formula, system, method, remark, ω_harm (lowest mode of the band) [cm-1], ν̃_harm of the band's highest-wavenumber component [cm-1], "vibrational wavenumber (harmonic, probing field normal to the surface) [cm-1]", ν̃_harm for in-plane polarised light [cm-1]
α-cristobalite SiO2(101) with 4.9 Si-CH3 per nm², "band of the umbrella of CH3 bonded to Si (8 modes per cell), 1.6 nm² cell", r2SCAN+rVV10, such values missed their lab check in r2SCAN+rVV10, 1264, 1284, 1284, 1264